Simulation summary

β-Si3N4(10-10) with NH2 and NH coverages of 4.5 and 4.5 nm⁻², etch step (*N)2SiF2 + HF(g) → (*N)SiF3 + *NH (HF breaking the Si-N back bond; once the site has reacted with 1 HF), computational cell spanning 1.32 nm² in the surface plane; transition-state theory on r2SCAN+rVV10 (remark: this method missed its lab check on barriers); log10 of the rate of crossing the barrier in s⁻¹ (from the gas at 1 Torr, per free site, 250 °C): -6.6; log10 of the rate of crossing the barrier in s⁻¹ (from the gas at 1 Torr, per free site, 600 °C): -3.0; log10 of the rate constant of crossing the barrier in s⁻¹ (from the adsorbed state, 25 °C): -18.7; log10 of the rate constant of crossing the barrier in s⁻¹ (from the adsorbed state, 250 °C): -5.5; log10 of the rate constant of crossing the barrier in s⁻¹ (from the adsorbed state, 600 °C): 1.6
α-cristobalite SiO2(101) with 4.9 single silanols per nm², C atom (in C12H29O4Zr; bonded to H, O and 2 C; C-O 1.46 Å, C-C 1.51 Å) of reacted Zr(OiPr)4 (turned into C12H29O4Zr (with H from the slab, on O)), coverage 0.61 per nm²; r2SCAN ΔSCF on r2SCAN+rVV10 geometries (remark: not checked against measurements; other products may be lower); core-level C 1s binding-energy shift (relative to C bonded to H, O and 2 C in gaseous Zr(OiPr)4): 0.27 eV; initial-state part of the C 1s shift (relative to C bonded to H, O and 2 C in gaseous Zr(OiPr)4): 0.82 eV; final-state (screening) part of the C 1s shift (relative to C bonded to H, O and 2 C in gaseous Zr(OiPr)4): -0.55 eV
KNbO3 in its perovskite form, Cm phase, (110) film biaxially strained by +2%, pseudocubic setting with a ≤ b; PBEsol on r2SCAN+rVV10 geometries (remark: not checked against measurements; functionals give different space groups; one mode may be slightly unstable); mean Born effective charge of K along a: 1.16 e; mean Born effective charge of K along b: 1.16 e; mean Born effective charge of K along c: 1.18 e; mean Born effective charge of Nb along a: 7.83 e; mean Born effective charge of Nb along b: 7.83 e; mean Born effective charge of Nb along c: 6.98 e
GaN (gallium nitride), substitutional Nb on the Ga site (NbGa), lowest formation energy configuration for each q; HSE06 (remark: not checked against measurements); transition level above the valence band top at a hydrostatic volume change of -1.5% (+2/+1): 2.342 eV; transition level above the valence band top at a hydrostatic volume change of +1.5% (+2/+1): 2.359 eV; transition level above the valence band top at -2% biaxial strain in the (001) plane (+2/+1): 2.288 eV; transition level above the valence band top at +2% biaxial strain in the (001) plane (+2/+1): 2.271 eV; transition level above the valence band top at -1% strain under uniaxial stress along [100] in the most favourable orientation (+2/+1): 2.287 eV; transition level above the valence band top at +1% strain under uniaxial stress along [100] in the most favourable orientation (+2/+1): 2.308 eV
the reaction SiBrI3* → SiI3* + Br* on Si-terminated hexagonal MoSi2(10-11); rev-vdW-DF2 (remark: not checked against measurements; the surface itself rearranges; an adsorbate has partly split); reaction energy (each species adsorbed separately): -1.60 eV
α-Al2O3 with a hydroxylated (0001) facet carrying terminal OH at 5.1 nm⁻² and bridged OH at 5.1 nm⁻², C atom (bonded to H and 2 C; one of 3 alike) of intact adsorbed pyridine, surface coverage 0.73 nm⁻²; r2SCAN on r2SCAN+rVV10 geometries (remark: a bond of the surface opens); Bader charge of C (ground state): 0.01 e; Bader charge of C (with the core hole, counting its charge): -1.24 e; adsorbate's gain of Bader electrons with the core hole (which overstates the charge transfer): 0.11; range of the initial-state C 1s shifts over the like atoms (highest less lowest): 0.35 eV
amorphous oxide with a metal composition of In:Ga:Zn = 3:2:1, O atom (bonded to 3 In and 1 Zn; 3.44 Å from the defect) at interstitial H (charge +1; as a hydroxyl; nearest metals Zn at 2.4 Å, In at 2.6 Å, Zn at 2.8 Å, Ga at 3.2 Å and Ga at 3.4 Å); r2SCAN (remark: such values missed their lab check; a learned potential made the glass); quadrupole coupling C_Q of ¹⁷O: 3.31 MHz; field-gradient asymmetry η: 0.50
amorphous form of In2O3, In atom (with a share of the trapped electrons; neighbours O at 2.16, 2.16, 2.26, 2.37 and 2.58 Å; nearest metal In at 2.86 Å; 3.84 Å from the defect) at interstitial H (charge -1; as a hydroxyl; nearest metals In at 2.4 Å, In at 2.5 Å, In at 2.7 Å, In at 2.9 Å and In at 2.9 Å); r2SCAN (remark: a learned potential made the glass; it may ionize in a larger cell; metals trap two of the electrons, and in HSE06 such forms are almost never as stable as charge +1; includes a lasting rearrangement of the glass); gain of s electrons in the atom's sphere (relative to the same atom without the defect): 0.13
free-standing (0001) film of 6 cation layers cut from hexagonal (P-3m1) La2O3, indexing cell: 3.9 × 3.9 × 6.1 Å, supercell: 2×2, surfaces: bare; r2SCAN+rVV10 (remark: not checked against measurements); surface stress along the cell's 7.86 Å edge (positive if tensile): 3.01 N/m; surface stress perpendicular to the cell's 7.86 Å edge (positive if tensile): 3.00 N/m; magnitude of the shear surface stress along the cell's 7.86 Å edge: 0.01 N/m
reaction Ni(tmeda)Cl2* + Al* → Ni(tmeda)Cl* + AlCl* on Al/Ni-terminated NiAl(110) precovered with 12.2 Al per nm², 1.64 nm² cell, tmeda: tetramethylethylenediamine; rev-vdW-DF2 (remark: this method missed its lab check on clean surfaces' barriers; the surface itself rearranges; the clean surface was searched harder than the layer; the clean surface's cell may differ in width); energy of the transition state less that on the clean surface, both relative to the gas: -0.60 eV
clean Cu(111), surface Cu atom (bonded to 9 Cu, and to C of the adsorbate; 0.1 Å above the adsorbate-free surface's top heavy atom; one of 3 alike) beside the adsorbed product of the step W(CO)6 → W(CO)5* + CO*, surface coverage 1.14 nm⁻²; RPBE ΔSCF on r2SCAN+rVV10 geometries (remark: its lab check passed, but had no case like this; the product may have lower forms); core-level Cu 2p3/2 binding energy (from the Fermi level, calibrated to one measured line): 933.00 eV; core-level Cu 2p3/2 binding-energy shift (relative to the substrate's own line): 0.19 eV
low-density amorphous InGaZnO4 (5.24 g/cm³), Ga atom (neighbours O at 1.84, 1.86 and 1.96 Å; nearest metal Zn at 2.74 Å; 1.85 Å from the defect) with the most spin in its sphere at an O vacancy holding one H (charge 0; as H on metal; the missing O was bonded to 2 Ga and 1 Zn; nearest metals Zn at 1.6 Å, Ga at 1.9 Å, Ga at 2.7 Å, Zn at 2.8 Å and Zn at 3.6 Å); r2SCAN (remark: not checked against measurements; a learned potential made the glass; this method's Ga and In couplings were 30 to 70% too small in two measured radicals; the isotropic part lacks core polarization; this form is never the stable one in HSE06); isotropic ⁶⁹Ga hyperfine coupling: 2602 MHz; principal ⁶⁹Ga hyperfine value (smallest in size): 2522 MHz; principal ⁶⁹Ga hyperfine value (middle in size): 2523 MHz; principal ⁶⁹Ga hyperfine value (largest in size): 2762 MHz
HF-induced splitting of Y(OH)2(H2O)-OY(OH)2(H2O) (Y2O3 model cluster) at its Y–O bond with H3O⁺ as co-reactant under aqueous conditions, 3 more waters included explicitly, 1 mol dm⁻³ etchant with its components already associated, metal first takes up the new ligand; ωB97M-V/C-PCM//B3LYP-D4 (remark: this method missed its lab check; the metal has fewer neighbors than in many solids, so may react far more easily than its film; the metal may hold too few waters; ωB97M-V's barriers on metals are below measured ones; forms with a further bridge, which can be much lower, were left out); Gibbs energy barrier at 25 °C (largest rise from the reactants or any minimum reached first): 55.3 kJ/mol; log10 of the Eyring rate per bond in s⁻¹ (25 °C, 1 mol/L of preassociated etchant): 3.1
amorphous indium-gallium oxide (1:5 In:Ga), O atom (bonded to 3 Ga; 3.18 Å from the defect) at an O vacancy (charge 0; the missing O was bonded to 3 Ga; nearest metals Ga at 1.4 Å, Ga at 1.7 Å, Ga at 2.1 Å, Ga at 3.1 Å and Ga at 3.6 Å); LAK on r2SCAN geometries (remark: such values missed their lab check; a learned potential made the glass); quadrupole coupling C_Q of ¹⁷O: 2.47 MHz
In6 cluster on Ir(111), most stable isomer not lying flat on the surface; r2SCAN+rVV10; shortest In-In distance within the cluster: 3.11 Å; shortest distance to a surface Ir atom: 2.66 Å; net Bader charge on the cluster: 2.23 e; net Hirshfeld spin moment on the cluster: 0.0 μB; adhesion energy against the free cluster frozen in this shape (positive if bound): 13.31 eV
amorphous indium-zinc oxide (2:1 In:Zn), O atom (bonded to 3 In and 1 Zn; 2.95 Å from the defect) at an O vacancy with one H 2.7 Å away (charge -1; as H on metal; the missing O was bonded to 3 In and 1 Zn; the metals nearest to the vacant site are In at 1.5 Å, In at 2.1 Å, Zn at 2.2 Å, In at 2.4 Å and In at 3.7 Å); LAK on r2SCAN geometries (remark: such values missed their lab check; a learned potential made the glass; it may ionize in a larger cell; metals trap two of the electrons, and in HSE06 such forms are almost never as stable as charge +1); quadrupole coupling C_Q of ¹⁷O: 2.37 MHz
amorphous indium-gallium oxide (1:2 In:Ga), Ga atom (bonded to 5 O at 1.84 to 2.25 Å), quenched sample no. 7, free of defects; r2SCAN (remark: such values missed their lab check; a learned potential made the glass); quadrupole coupling C_Q of ⁷¹Ga: 18.0 MHz; field-gradient asymmetry η: 0.28
silicon vacancy close to the interface between a SiO2 overlayer and 4H-SiC(11-20), 4-fold C-coordinated site in 4H-SiC, 2.3 Å away from interface 1; HISS (remark: one site in one model; the defect moves or rebonds away from this site; the same calculation in HSE06 missed its lab check); effective correlation energy U (charge -2): 0.59 eV
AlH(CH3)2(ads) → Al(CH3)2(ads) + H(ads) on Al/Cu-terminated η2-CuAl(001) in the b < c < a axis setting; harmonic transition-state theory on r2SCAN+rVV10//rev-vdW-DF2 (remark: the same calculation in rev-vdW-DF2 missed its lab check on barriers); log10 of the forward rate constant in s⁻¹ (200 °C): 5.9; log10 of the forward rate constant in s⁻¹ (300 °C): 7.2; log10 of the forward rate constant in s⁻¹ (400 °C): 8.2; log10 of the backward rate constant in s⁻¹ (300 °C, per site at unit coverages): 10.1; log10 of the reaction probability per collision from the gas (300 °C): 0.0
anatase titanium dioxide [I4_1/amd], substitutional N on the O site complexed with substitutional Y on the Ti site (NO–YTi), lowest formation energy configuration for each q; r2SCAN (remark: the supercell may bias an open shell's anisotropy; not checked against measurements); lowest principal value of the elastic dipole (positive if it expands the crystal) (charge +1, Fermi level at the valence band top): 23.7 eV; middle principal value of the elastic dipole (positive if it expands the crystal) (charge +1, Fermi level at the valence band top): 24.1 eV; highest principal value of the elastic dipole (positive if it expands the crystal) (charge +1, Fermi level at the valence band top): 27.8 eV
bare Nb(110), ordered monolayer of the carboxylic acid C13H26O2 (R-COOH → RCOO* + ½ H2, R = dodecyl), 4.34 molecules per nm², 1 per cell; optB88-vdW on rev-vdW-DF2 geometries (remark: this kind of calculation missed its lab check; such changes were mostly too negative; noisy by about 0.05 eV; a carboxylate has bent over, and binds through its carbon too); change in work function on coating: -1.16 eV
gas-phase dissociative electron attachment e⁻ + La(OEt)3 → La(OEt)2 + OEt⁻; B2GP-PLYP-D3(BJ)//ωB97X-D3(BJ) (remark: not checked against measurements); thermochemical threshold energy at 0 K: 2.99 eV
AlN (aluminum nitride), substitutional Ca on the Al site complexed with substitutional Zr on the Al site (CaAl–ZrAl), charge -1, spin 1/2, about Cs symmetry, nucleus: N with 2 Al at 1.81 Å, 1 Zr at 2.09 Å and 1 Ca at 2.21 Å, 2.09 Å from the atom with the most spin; HSE06; principal ¹⁴N hyperfine value (smallest in size): 2.61 MHz; principal ¹⁴N hyperfine value (middle in size): -2.65 MHz; principal ¹⁴N hyperfine value (largest in size): -2.81 MHz; core-polarization part of the isotropic ¹⁴N hyperfine coupling: -1.07 MHz
amorphous indium-zinc oxide (1:5 In:Zn), In atom (bonded to 5 O at 2.02 to 2.25 Å), quenched sample no. 3, free of defects; r2SCAN (remark: such values missed their lab check, which had only other elements; a learned potential made the glass); quadrupole coupling C_Q of ¹¹⁵In: -183 MHz; field-gradient asymmetry η: 0.35
Pca2₁ HfO2:N (3.12% anion-site substitution, 1.56% of O sites vacant for charge compensation), in-plane lattice fixed to that of the (111)-oriented polar phase under 0% biaxial strain, own lowest-energy orientation, Hf32O61N2 supercell; r2SCAN+rVV10; effective coordination number of Hf: 6.7; mean bond length of Hf: 2.132 Å; effective coordination number of O: 3.4; mean bond length of O: 2.131 Å; effective coordination number of N: 3.8; mean bond length of N: 2.120 Å
clean Pt(111), ordered monolayer of the alkyne C20H38 (R-C≡CH → RCC* + ½ H2, R = octadecyl), 4.28 molecules/nm², 2 per cell; rev-vdW-DF2 (remark: not checked against measurements); work function of the uncoated surface: 5.98 eV
diamond (carbon), substitutional Ge complexed with the C self-interstitial (Ge_C–C_i), charge +1, spin 1/2, about C1 symmetry, nucleus: C with 3 C at 1.52 Å and 1 Ge at 1.81 Å, 4.12 Å from the atom with the most spin; r2SCAN on HSE06 geometries (remark: in a test radical the isotropic part was over 25% off the all-electron value); isotropic ¹³C hyperfine coupling a: 15.9 MHz; axial ¹³C hyperfine coupling b (A∥ = a + 2b): 2.86 MHz
tetragonal (P42/nmc) HfO2 with Y on 6.25% of the cation sites and compensating vacancies on 1.56% of the O sites, clamped to the polar phase's (001) plane at -3% biaxial strain, in its own lowest orientation, one quasi-random Hf30Y2O63 cell; PBEsol (remark: the same calculation in r2SCAN+rVV10 missed its lab check); energy relative to the polar Pca21 film: 10.4 meV per formula unit
RhAl [Pm-3m], Si migration by the vacancy mechanism, on Al's site, paired with a vacancy of Al; RPBE on r2SCAN geometries (remark: not checked against measurements; activation energies built on it missed their lab check); migration barrier (in all three dimensions): 2.04 eV; top of the highest hop in which the guest moves (above the lowest guest-vacancy pair): 1.52 eV
fluorinated monoclinic HfO2 ((-111) face) with 18.3 F per nm², after substitution of 2 F for O at 4.6 per nm², one impact of a neutral 50 eV Ar atom, normal incidence, impact line 0.85 Å from a F atom 2.1 Å below the top and 1.61 Å from a Hf atom 2.9 Å below the top, slab at 0 K, at peak force on the projectile; r2SCAN (remark: not checked against measurements; one trajectory, not a mean); potential energy (relative to the slab at rest and the projectile far away): 12.45 eV
interstitial H near the interface of SiO2 on Si0.75Ge0.25(110) strained to Si, site in a-SiO2 at 1.3 Å from interface no. 1, bound to 1 O in the +1 state and to 1 Si in the -1 state; TASK (remark: one site in one model; its rebonding leaves an atom further out short of a bond; the same calculation in HSE06 missed its lab check); transition level above valence band of Si0.75Ge0.25 (+1/-1): 0.00 eV
excess carbon atom in a-Ru70Ta30, average over structural realizations, tunnelling omitted; PBEsol + harmonic transition-state theory on rescaled r2SCAN geometries and vibrations (remark: not checked against measurements; for H in metallic glasses such barriers are mostly above the measured ones; a learned potential made the glass; may be off by several orders of magnitude); log10 of the diffusivity in m²/s (25 °C): -28.4; log10 of the diffusivity in m²/s (100 °C): -24.0; log10 of the diffusivity in m²/s (400 °C): -16.2